Simulation summary

PET-OMAD-S (machine-learned potential) predicts that Al2NP [Pmc21] (at 4 GPa) has a volume of 14 Å³ per atom.